First-principles data

## tungsten digermanide in I4/mmm, (001) surface plane, 12.4 Å thin film
PBE results
mean distance to the nearest neighbour: 2.700 Å
distance between the film's outermost nuclei: 11.09 Å
shortest distance between two atoms: 2.682 Å